Simulation summary

At the DFT (r2SCAN) level, orthorhombic TiMo2TaSi4 (Pmm2) (uniaxial strain ∥ [010]: +1.5%) shows a lattice constant a of 3.091 Å, a lattice constant b of 8.085 Å, a lattice constant c of 4.768 Å, a density of 7.428 g/cm³, a mean distance to the nearest neighbour of 2.605 Å and a shortest distance from Si to its first shell of neighbours of 2.572 Å.